First-principles data

1. In2GaTe2Se (space group C2, monoclinic): DFT (PBEsol) density of states within about 0.4 eV of the Fermi level 0.401 states/eV per atom
2. Ta3Nb5P8 (space group Cm, monoclinic), neutral missing P atom (V_{P}) (site 4 of 8), 32 atoms per supercell: DFT (r2SCAN) density of states within about 0.4 eV of the Fermi level 0.308 states/eV per atom
3. YPdZn4 (space group F-43m, cubic), Cu on the Pd site (Cu_{Pd}), substituted fraction x = 1/4: DFT (r2SCAN) density of states within about 0.4 eV of the Fermi level 0.477 states/eV per atom
4. RhCu5 (space group R32), neutral Cu vacancy (next to 10 Cu and 2 Rh), 24-atom cell: DFT (PBEsol) density of states within about 0.4 eV of the Fermi level 0.568 states/eV per atom
5. MoPO4F (space group C2/c, monoclinic): WC density of states within about 0.4 eV of the Fermi level 0.302 states/eV per atom, spin polarisation near the Fermi level 98.15 %, largest spin moment on one atom 1.617 μB
6. Ge3Si6C (space group Imm2), neutral Si vacancy (site 4 of 6), 50-atom cell: DFT (LDA) (remark: doubtful: the average over energy may be far from the value at the Fermi level itself, and can even change the other way) density of states within about 0.4 eV of the Fermi level 0.099 states/eV per atom
7. Pt5AgSi (space group P4/mmm, tetragonal), neutral missing Pt atom (V_{Pt}) (11-fold site), 28 atoms per supercell: DFT (LDA) density of states within about 0.4 eV of the Fermi level 0.730 states/eV per atom
8. WPd2Ag (space group P4/mmm), neutral Ag vacancy, 32-atom cell: DFT (LDA) density of states within about 0.4 eV of the Fermi level 0.591 states/eV per atom
9. TiSn2S6 (space group P-31m), Sb substituting for Sn, 16.7% Sb: r2SCAN+D3(BJ) density of states within about 0.4 eV of the Fermi level 0.165 states/eV per atom
10. AgCu4Al3 (space group P3m1, trigonal): GAM density of states within about 0.4 eV of the Fermi level 0.285 states/eV per atom
11. LaRhGa3 (space group I4mm, tetragonal): DFT (r2SCAN) density of states within about 0.4 eV of the Fermi level 0.539 states/eV per atom
12. UGa3 (space group Pm-3m, cubic), Pb on the Ga site (Pb_{Ga}), substituted fraction x = 1/24: DFT (r2SCAN) density of states within about 0.4 eV of the Fermi level 0.472 states/eV per atom, net spin moment of the cell 0.000 μB, largest spin moment on one atom 2.327 μB
13. MgTaRh2 (space group I4/mmm), neutral Ta vacancy, 32-atom cell: BEEF-vdW density of states within about 0.4 eV of the Fermi level 0.442 states/eV per atom
14. CaCu5-type YCo5: LAK density of states within about 0.4 eV of the Fermi level 0.962 states/eV per atom, spin polarisation near the Fermi level -68.92 %, largest spin moment on one atom 1.845 μB; vs expt.: ordered moment = 1.72 μB (CaCu5 type, for Co, 3g site, neutron diffraction)
15. La2ZnGe (space group Fm-3m, cubic), Ca on the La site (Ca_{La}), substituted fraction x = 1/16: hybrid DFT (HSE06) density of states within about 0.4 eV of the Fermi level 0.521 states/eV per atom
16. TaSnPtS6 (space group P1): SOGGA (remark: doubtful: the cell's symmetry or starting geometry may have kept it from a lower structure) density of states within about 0.4 eV of the Fermi level 0.332 states/eV per atom
17. NbTi5Si6 (space group Immm, orthorhombic), Ge on the Si site (Ge_{Si}) (site 1 of 3), substituted fraction x = 1/12: DFT (r2SCAN) density of states within about 0.4 eV of the Fermi level 0.550 states/eV per atom
18. beta-CoAl, In on the Al site (In_{Al}), substituted fraction x = 1/16: OFR2 density of states within about 0.4 eV of the Fermi level 0.513 states/eV per atom
19. Sc6ZnIn (space group P4/mmm, tetragonal), neutral missing Sc atom (V_{Sc}) (next to 4 In and 8 Sc), 32 atoms per supercell: DFT (r2SCAN) density of states within about 0.4 eV of the Fermi level 1.268 states/eV per atom
20. Ti3V2CN4 (space group I4mm, tetragonal), neutral missing vanadium atom (Va_{V}) (next to 6 N), 50 atoms per supercell: r2SCAN+D3(BJ)-ATM density of states within about 0.4 eV of the Fermi level 0.454 states/eV per atom
21. SrMnAsO6 (space group P312, trigonal), neutral interstitial O (O_{i}), 27 atoms per supercell: hybrid DFT (HSE06) density of states within about 0.4 eV of the Fermi level 0.057 states/eV per atom, spin polarisation near the Fermi level 97.58 %, net spin moment of the cell 6 μB, largest spin moment on one atom 2.677 μB
22. Pt2CuAl (space group P4/mmm, tetragonal), Si on the Al site (Si_{Al}), substituted fraction x = 1/8: DFT (PBEsol) density of states within about 0.4 eV of the Fermi level 0.210 states/eV per atom
23. SbP (space group P-1, triclinic): r2SCAN+D3(BJ) density of states within about 0.4 eV of the Fermi level 0.193 states/eV per atom
24. Mn3Cu4Ge2 (space group P-62m, hexagonal): DFT (r2SCAN) density of states within about 0.4 eV of the Fermi level 0.336 states/eV per atom, spin polarisation near the Fermi level -16.24 %, largest spin moment on one atom 3.717 μB